At the r2SCAN+rVV10//rev-vdW-DF2 level, the reaction Ru(C2H5)Cp(CO)2* → Ru(C2H5)Cp(CO)* + CO* on Ru(0001) precovered with 5.0 C2H5 per nm² (simulation cell of 1.59 nm² in the surface plane) (remark: the same calculation in rev-vdW-DF2 missed its lab check on clean surfaces' barriers; the layer rearranges into a higher form than its reference, and a lower one may exist; the search may have missed a lower arrangement of the layer; any barrier to entering the layer is left out) shows a TS energy vs. gas-phase reactant of -0.96 eV.